First-principles data

[HSE06] Pd3B (space group Pnma), Pt substituting for Pd (13-fold site), 1 in 24: DOS near EF (about ±0.4 eV) = 0.274 states/eV per atom
[r²SCAN+SOC] Ga2Hf5C3 (space group C2/m): DOS near EF (about ±0.4 eV) = 0.251 states/eV per atom
[PBEsol] Ag7Al3 (space group Pm) (remark: doubtful): DOS near EF (about ±0.4 eV) = 0.248 states/eV per atom
[PBEsol] Al3NiPtRh (space group P4mm), Fe at the Al position (next to 5 Al, 4 Ni and 4 Pt), 1/12 substitution: DOS near EF (about ±0.4 eV) = 0.489 states/eV per atom, spin polarization around the Fermi energy = -23.13 %, net magnetic moment of the simulation cell (spin only) = 3.335 Bohr magnetons, maximum local spin moment = 2.857 Bohr magnetons
[r2SCAN] Cu3Pd13 (space group Amm2), Li at the Pd position (site 3 of 7), 1/26 substitution: DOS near EF (about ±0.4 eV) = 1.248 states/eV per atom
[PBEsol] La3Pd2CuAl3 (space group P31m), Zr substituting for La, 1 in 9: DOS near EF (about ±0.4 eV) = 0.566 states/eV per atom
[PBEsol] RhIr2Cr (space group I4/mmm), neutral Ir vacancy, 32-atom simulation cell: DOS near EF (about ±0.4 eV) = 1.070 states/eV per atom, spin polarization around the Fermi energy = 13.49 %, net magnetic moment of the simulation cell (spin only) = 8.602 Bohr magnetons, maximum local spin moment = 1.452 Bohr magnetons
[r2SCAN] Hf3Nb3Si2 (space group R-3): DOS near EF (about ±0.4 eV) = 0.930 states/eV per atom